compound, symmetry, system, expt., functional, remark, result
Ba₂MnO₃I, P4/nmm, -, -, r2SCAN+rVV10, the magnetic order is undecided, largest atomic magnetic moment 3.28 μB; saturation magnetization 0.33 T; modulus of the electron spin polarization P(E_F) 100 %; energy advantage of parallel spin alignment over the best alternative arrangement 0.0 meV per magnetic atom
CaCoRuSi₂, P4/nmm, -, -, r2SCAN, -, G-modulus 70 GPa; modulus of elasticity 174 GPa
KNi2AlO6, R-3, Co on Ni's site, -, the study of a defect in HSE06 (with r2SCAN's lattice and size correction), -, HSE06 donor ionization energy 3.13 eV; E_A − E_VBM of the defect (HSE06) 2.25 eV; HSE06 depth of the defect's deepest level from the nearer band edge 1.10 eV
In₂BiP, I4̄2d, -, -, r2SCAN+rVV10, -, lowest antisite pair formation energy 1.65 eV
Co₃Ni₂Pd, C2/m, -, -, r2SCAN, -, density ρ 9.70 g/cm³; energy above the convex hull of competing phases 68 meV per atom; atomization energy per atom 4.55 eV atom⁻¹; electronic density of states at the Fermi level N(E_F) 0.83 per eV per atom
Ti2CoAl3, P4/mmm, -, -, r2SCAN, -, E_f -0.47 eV atom⁻¹
AmSiO₄, I4₁/amd, -, -, r2SCAN, the magnetic order is undecided, net spin moment 0.83 μ_B/atom
TlBH4, F-43m, -, -, G₀W₀@r2SCAN, -, calculated G₀W₀ quasiparticle band gap 6.12 eV
Ca9Y2O12, P-3m1, -, -, HSE06, -, volume 14.5 Å³/atom
ordered ZrSe₀.₅S₁.₅, R3̄m, -, -, r2SCAN+rVV10, -, B_0 46 GPa
LiLa2CuO2Se2, P-4m2, -, -, r2SCAN, -, net spin moment 0.00 μ_B/atom
TlCl, Pm-3m, -, smallest direct gap 3.42 eV, HSE06, -, calculated direct band gap 2.73 eV